non-crystalline InGaZnO<sub>4</sub> formed by cooling at 3 kelvin per picosecond, Ga atom (bonded to 4 O; 3.44 Å from the defect) at an O vacancy holding one H (charge -1; as H on metal; the missing O was bonded to 2 In and 1 Zn; nearest metals In at 1.8 Å, In at 1.8 Å, Zn at 2.0 Å, Ga at 3.0 Å and Ga at 3.4 Å) by r2SCAN (remark: not checked against measurements; a learned potential made the glass; metals trap two of the electrons, and in HSE06 such forms are almost never as stable as charge +1; without the cell's charged background, about 0.2 eV higher per unit of positive charge; with the core hole its sign may differ) → initial-state Ga 1s binding-energy shift (relative to its element's mean in the defect-free film) -0.04 eV, initial-state Ga 1s binding-energy shift (relative to the same atom without the defect) -0.04 eV
non-crystalline Si<sub>3</sub>N<sub>4</sub> with 4.3 surface NH<sub>2</sub> and 4.3 surface NH per square nanometer, reaction Mo(CO)6 → Mo(CO)5* + CO at a full inhibitor layer of CF3COOH (bound by CF3COOH + NH2* → C2O2F3* + NH3; 3.4 per nm²), at a gas pressure of 10 Pa, in a 1.16 nm² simulation cell by transition-state theory on ωB97M-V//r²SCAN+rVV10 (remark: not checked against measurements; from a constrained structure, not a true saddle; its edge-sharing tetrahedra may be unusually reactive; one patch of a glass that a learned potential made; the slab has a lower form; with estimated vibrations) → log10 of the rate constant of the reaction from the adsorbed state in s⁻¹ (250 °C) -4.5
bare monoclinic HfO2(-111), N atom (bonded to 2 C and Hf, and to Hf of the surface; N-C 1.47 Å, N-Hf 2.28 Å, N-surface Hf 2.29 Å) of intact adsorbed HfCp(NMe2)3, coverage 0.76 per nm² by r²SCAN+rVV10 → height above the adsorbate-free surface's top heavy atom 1.4 Å
atomic Ni adsorbed on Si-terminated NiSi2(111) by optB88-vdW//rev-vdW-DF2 (remark: the same calculation in rev-vdW-DF2 missed its lab check) → formation energy (against Ni(s)) -0.23 eV
zinc-blende GaAs, O on the As site, defect charge -1, O in a relaxed off-site position, scattering by free carriers excluded, 1e20 defects per cm³ by HSE06 (partly with r²SCAN force constants) + T-matrix and Boltzmann transport (remark: the same calculation in r2SCAN missed its lab check on dopants that give free carriers; the defect's scattering is probably a little low; from a small supercell, whose images affect the defect strongly) → mean phonon-defect scattering rate (0.5 THz) 0.66 ns⁻¹, mean phonon-defect scattering rate (1 THz) 49 ns⁻¹, mean phonon-defect scattering rate (1.5 THz) 58 ns⁻¹, mean phonon-defect scattering rate (2 THz) 46 ns⁻¹, mean phonon-defect scattering rate (3 THz) 97 ns⁻¹, mean phonon-defect scattering rate (4 THz) 66 ns⁻¹
an O vacancy in amorphous Ga2O3, 180-atom sample no. 3 by r2SCAN (remark: a learned potential made the glass; not checked against measurements) → mean energy over all O sites, relative to the most stable form found (charge +2, each only locally relaxed) 1.73 eV, standard deviation of the energy over all O sites (charge +2, each only locally relaxed) 0.79 eV
bare TiN(100), reaction Ru(EtCp)(dmpd) → Ru(EtCp)* + dmpd* (Ru(EtCp)(dmpd) = (2,4-dimethylpentadienyl)(ethylcyclopentadienyl)ruthenium) at a full inhibitor layer of acetylacetone (enol) (bound by Hacac → C5H7O2* + ½ H2; 3.4 per nm²), 1.78 nm² cell, gas at 10 Pa by transition-state theory on r²SCAN+rVV10 (remark: not checked against measurements; a surface atom is drawn up, over an unknown barrier; from a constrained structure, not a true saddle; its electronic state is in doubt; with estimated vibrations) → log10 of the prefactor of the reaction from the adsorbed state in s⁻¹ (250 °C) 13.6, log10 of the rate constant of the reaction from the adsorbed state in s⁻¹ (250 °C) -55.2
C (Fd-3m), Hg on C's site, net spin 2 μB at charge 0 and 1 μB at charge -1 by HISS (remark: the spin is unsure) → mass-weighted displacement ΔQ between the charge states (0/-1) 1.05 amu^½ Å, largest displacement of an atom between the charge states (0/-1) 0.06 Å